crystal	system	theory	remark	result
amorphous In-Ga-Zn-O (In:Ga:Zn = 2:3:1)	O atom (bonded to 2 Ga and 1 Zn; 3.28 Å from the defect) at an O vacancy (charge 0; the missing O was bonded to 2 In and 1 Ga; nearest metals Ga at 1.5 Å, In at 1.7 Å, In at 2.5 Å, Ga at 2.8 Å and Zn at 3.1 Å)	HSE06 on r²SCAN geometries	such values missed their lab check; a learned potential made the glass	¹⁷O quadrupole coupling constant (C_Q) 5.86 MHz
In-Zn-O in the amorphous phase (In:Zn at. ratio 2:1)	O atom (bonded to 2 In and 2 Zn; 3.82 Å from the defect) at interstitial H (charge +1; as a hydroxyl; nearest metals Zn at 2.4 Å, Zn at 2.5 Å, Zn at 2.5 Å, In at 2.8 Å and Zn at 2.9 Å)	r2SCAN meta-GGA	such values missed their lab check; a learned potential made the glass	¹⁷O quadrupole coupling constant (C_Q) 1.23 MHz; η (EFG) 0.89
In-Ga-O in the amorphous phase (In:Ga at. ratio 2:1)	O atom (bonded to 3 In and 1 Ga; 2.92 Å from the defect) at interstitial H (charge -1; as H on metal; nearest metals In at 1.8 Å, Ga at 2.5 Å, Ga at 2.8 Å, Ga at 2.9 Å and Ga at 3.0 Å)	HSE06 on r²SCAN geometries	such values missed their lab check; a learned potential made the glass; usually not the lowest form at this charge; includes a lasting rearrangement of the glass	¹⁷O quadrupole coupling constant (C_Q) -2.22 MHz
Ga-Zn-O in the amorphous phase (Ga:Zn at. ratio 2:1)	O atom (bonded to 2 Ga and 1 Zn; 3.16 Å from the defect) at an O vacancy (charge 0; the missing O was bonded to 2 Ga and 1 Zn; nearest metals Zn at 1.6 Å, Ga at 1.7 Å, Ga at 2.4 Å, Ga at 3.1 Å and Ga at 3.2 Å)	LAK on r²SCAN geometries	such values missed their lab check; a learned potential made the glass	¹⁷O quadrupole coupling constant (C_Q) 4.77 MHz